First-principles data

formula	case	functional	remark	result
gaseous SeCl(OEt)	name: chloro(ethoxo)selenium	binary-encounter-Bethe (BEB) theory on G0W0 levels//ωB97X-D3(BJ)	this method missed its lab check	maximum total ionisation cross section by electron impact 15.0 Å²
gaseous SnH2(OH2)	name: aquadihydridotin	binary-encounter-Bethe (BEB) theory on G0W0 levels//ωB97X-D3(BJ)	this method missed its lab check	maximum total ionisation cross section by electron impact 8.32 Å²
gaseous Se(NEt2)(OH)	name: (diethylamido)(hydroxo)selenium	binary-encounter-Bethe (BEB) theory on Hartree-Fock orbitals with an ωB97M-V threshold	this method missed its lab check	maximum total ionisation cross section by electron impact 18.1 Å²
gaseous TeCl4	name: tellurium tetrachloride	binary-encounter-Bethe (BEB) theory on Hartree-Fock orbitals with an ωB97M-V threshold	this method missed its lab check	maximum total ionisation cross section by electron impact 16.1 Å²
gaseous ZrH2Cl2	name: dichlorodihydridozirconium	binary-encounter-Bethe (BEB) theory on G0W0 levels//ωB97X-D3(BJ)	not checked against measurements	maximum total ionisation cross section by electron impact 12.1 Å²; incident electron energy at maximum ionization cross section 68 eV
gaseous Si(iBu)F3	name: trifluoro(isobutyl)silane	binary-encounter-Bethe (BEB) theory on Hartree-Fock orbitals with an ωB97M-V threshold	this method missed its lab check	maximum total ionisation cross section by electron impact 14.6 Å²
gaseous YBr2(NH2)	name: amidodibromoyttrium	binary-encounter-Bethe (BEB) theory on G0W0 levels//ωB97X-D3(BJ)	not checked against measurements	maximum total ionisation cross section by electron impact 16.3 Å²; incident electron energy at maximum ionization cross section 63 eV
gaseous MoCp(NO)	name: (cyclopentadienyl)(nitrosyl)molybdenum	binary-encounter-Bethe (BEB) theory on G0W0 levels//ωB97X-D3(BJ)	not checked against measurements; a ground state's spin is unsure; spin-contaminated	maximum total ionisation cross section by electron impact 22.2 Å²; incident electron energy at maximum ionization cross section 72 eV
gaseous SiMe2F2	name: difluorodimethylsilane	binary-encounter-Bethe (BEB) theory on G0W0 levels//ωB97X-D3(BJ)	this method missed its lab check	maximum total ionisation cross section by electron impact 10.6 Å²
gaseous SiF2(OSiMe3)	name: difluoro(trimethylsiloxo)silicon	binary-encounter-Bethe (BEB) theory on G0W0 levels//ωB97X-D3(BJ)	this method missed its lab check	maximum total ionisation cross section by electron impact 18.4 Å²
gaseous S(OH)(OiPr)	name: hydroxo(isopropoxo)sulfur	binary-encounter-Bethe (BEB) theory on G0W0 levels//ωB97X-D3(BJ)	this method missed its lab check	maximum total ionisation cross section by electron impact 15.8 Å²
gaseous BH2(NHMe)	name: (methylamino)borane	binary-encounter-Bethe (BEB) theory on G0W0 levels//ωB97X-D3(BJ)	this method missed its lab check	maximum total ionisation cross section by electron impact 8.11 Å²
gaseous LuF	name: lutetium monofluoride	binary-encounter-Bethe (BEB) theory on G0W0 levels//ωB97X-D3(BJ)	not checked against measurements	maximum total ionisation cross section by electron impact 6.35 Å²; incident electron energy at maximum ionization cross section 77 eV
gaseous WMe	name: methyltungsten	binary-encounter-Bethe (BEB) theory on G0W0 levels//ωB97X-D3(BJ)	not checked against measurements	maximum total ionisation cross section by electron impact 11.3 Å²; incident electron energy at maximum ionization cross section 59 eV
gaseous GeHMe3	name: trimethylgermane	binary-encounter-Bethe (BEB) theory on G0W0 levels//ωB97X-D3(BJ)	this method missed its lab check	maximum total ionisation cross section by electron impact 13.8 Å²
gaseous As(SiMe3)Cl2	name: dichloro(trimethylsilyl)arsine	binary-encounter-Bethe (BEB) theory on Hartree-Fock orbitals with an ωB97M-V threshold	this method missed its lab check	maximum total ionisation cross section by electron impact 21.5 Å²
gaseous Hf(NMe2)(OH)	name: (dimethylamido)(hydroxo)hafnium	binary-encounter-Bethe (BEB) theory on G0W0 levels//ωB97X-D3(BJ)	not checked against measurements	maximum total ionisation cross section by electron impact 16.7 Å²; incident electron energy at maximum ionization cross section 67 eV
gaseous Sn(NEtMe)3	name: tris(ethylmethylamido)tin	binary-encounter-Bethe (BEB) theory on G0W0 levels//ωB97X-D3(BJ)	this method missed its lab check	maximum total ionisation cross section by electron impact 40.2 Å²
gaseous Zr(CF3)(OMe)3	name: trimethoxo(trifluoromethyl)zirconium	binary-encounter-Bethe (BEB) theory on G0W0 levels//ωB97X-D3(BJ)	not checked against measurements	maximum total ionisation cross section by electron impact 23.9 Å²; incident electron energy at maximum ionization cross section 90 eV
gaseous Hf(NEtMe)3	name: tris(ethylmethylamido)hafnium	binary-encounter-Bethe (BEB) theory on G0W0 levels//ωB97X-D3(BJ)	not checked against measurements	maximum total ionisation cross section by electron impact 41.3 Å²; incident electron energy at maximum ionization cross section 70 eV
gaseous ZnMe(OCH2CF3)	name: methyl(2,2,2-trifluoroethoxo)zinc	binary-encounter-Bethe (BEB) theory on Hartree-Fock orbitals with an ωB97M-V threshold	this method missed its lab check	maximum total ionisation cross section by electron impact 13.2 Å²
gaseous InH2(iPr)	name: dihydrido(isopropyl)indium	binary-encounter-Bethe (BEB) theory on G0W0 levels//ωB97X-D3(BJ)	this method missed its lab check	maximum total ionisation cross section by electron impact 14.5 Å²
gaseous BCl3(AsH3)	name: (arsine)trichloroboron	binary-encounter-Bethe (BEB) theory on G0W0 levels//ωB97X-D3(BJ)	this method missed its lab check	maximum total ionisation cross section by electron impact 17.7 Å²
gaseous VH(NHMe)3	name: hydridotris(methylamido)vanadium	binary-encounter-Bethe (BEB) theory on Hartree-Fock orbitals with an ωB97M-V threshold	not checked against measurements; its ionization threshold is unsure	maximum total ionisation cross section by electron impact 19.5 Å²; incident electron energy at maximum ionization cross section 78 eV
gaseous NiF(dmamp)	name: (1-dimethylamino-2-methyl-2-propoxo)fluoronickel	binary-encounter-Bethe (BEB) theory on G0W0 levels//ωB97X-D3(BJ)	not checked against measurements	maximum total ionisation cross section by electron impact 24.6 Å²; incident electron energy at maximum ionization cross section 90 eV
gaseous HfCl4(PMe3)	name: tetrachloro(trimethylphosphine)hafnium	binary-encounter-Bethe (BEB) theory on G0W0 levels//ωB97X-D3(BJ)	not checked against measurements	maximum total ionisation cross section by electron impact 31.1 Å²; incident electron energy at maximum ionization cross section 68 eV
gaseous SbCl4	name: antimony tetrachloride	binary-encounter-Bethe (BEB) theory on G0W0 levels//ωB97X-D3(BJ)	this method missed its lab check	maximum total ionisation cross section by electron impact 17.7 Å²
gaseous SbF	name: antimony monofluoride	binary-encounter-Bethe (BEB) theory on Hartree-Fock orbitals with an ωB97M-V threshold	this method missed its lab check	maximum total ionisation cross section by electron impact 5.37 Å²
gaseous Cu(acac)(CNMe)	name: (acetylacetonato)(methyl isocyanide)copper	binary-encounter-Bethe (BEB) theory on G0W0 levels//ωB97X-D3(BJ)	not checked against measurements	maximum total ionisation cross section by electron impact 27.4 Å²; incident electron energy at maximum ionization cross section 85 eV
gaseous Se(NH2)(OiPr)	name: amido(isopropoxo)selenium	binary-encounter-Bethe (BEB) theory on Hartree-Fock orbitals with an ωB97M-V threshold	this method missed its lab check	maximum total ionisation cross section by electron impact 15.6 Å²
gaseous AlHEt	name: ethylhydridoaluminium	binary-encounter-Bethe (BEB) theory on G0W0 levels//ωB97X-D3(BJ)	this method missed its lab check	maximum total ionisation cross section by electron impact 10.4 Å²
gaseous BiBr	name: bismuth monobromide	binary-encounter-Bethe (BEB) theory on Hartree-Fock orbitals with an ωB97M-V threshold	this method missed its lab check	maximum total ionisation cross section by electron impact 9.58 Å²